## Eu-Pt-Ag compound EuPt4Ag (F-43m)
DFT (r2SCAN) results
density: 15.84 g/cm3
decomposition energy ΔEd (compound minus competing phases): -19 meV/atom
cohesion energy: 5.27 eV/atom
D(EF): 0.94 per eV per atom

## titanium vanadium selenide TiVSe2 (P-3m1)
DFT (r2SCAN) results
density: 5.75 g/cm3
cohesion energy: 4.73 eV/atom
D(EF): 0.11 per eV per atom

## titanium oxide TiO2 (P-3m1)
DFT (r2SCAN) results
density: 3.64 g/cm3
cohesion energy: 6.61 eV/atom
experimental value: TiO2 (phase not stated): density 4.24 g/cm³ (ceramic, true density), cohesive energy 6.59 eV per atom (atomization enthalpy at 298 K, from measured heats, thermochemical cycle)

## LiCrB2O5 (P-1)
r²SCAN+U results
density: 3.20 g/cm3
decomposition energy ΔEd (compound minus competing phases): 92 meV/atom

## barium strontium cobalt oxide Ba3SrCo4O12 (Pmm2)
r²SCAN+U results
density: 5.95 g/cm3
decomposition energy ΔEd (compound minus competing phases): 10 meV/atom

## BaBi2O4Cl (P4/mmm)
r²SCAN+rVV10 results
density: 7.28 g/cm3
cohesion energy: 4.17 eV/atom
D(EF): 0.48 per eV per atom

## lead sulfide PbS (P63/m)
DFT (PBE) results
density: 5.16 g/cm3
decomposition energy ΔEd (compound minus competing phases): 126 meV/atom
cohesion energy: 3.42 eV/atom
experimental value: PbS (Fm-3m): cohesive energy 574.2 kJ/mol (standard enthalpy of atomisation at 298 K); PbS (galena, Fm-3m): density 7.4 g/cm³

## Fe-Ni-Rh compound Fe6NiRh (I4/mmm)
DFT (r2SCAN) results
density: 8.47 g/cm3
decomposition energy ΔEd (compound minus competing phases): 28 meV/atom
cohesion energy: 4.85 eV/atom
D(EF): 0.51 per eV per atom